Simulation summary

## kagome-staircase nickel orthovanadate, substitutional palladium impurity at the nickel site (Pd_Ni) (site 1 of 2), 1 out of 6
DFT (PBEsol) results
substitution energy: 1.88 eV

## SnNbTi2 in P42/mmc, substitutional zirconium impurity at the niobium site (ZrNb), 1 out of 8
r2SCAN meta-GGA results
substitution energy: -0.14 eV

## CuIr3Sr2Ge4 in C222, substitutional aluminum impurity at the germanium site (AlGe) (site 1 of 3), 1 out of 12
DFT (PBEsol) results
substitution energy: -0.30 eV

## tantalum pentoxide in Cmmm, substitutional scandium impurity at the tantalum site (ScTa), 1 out of 12
DFT (PBEsol) results
remark: doubtful
substitution energy: 3.06 eV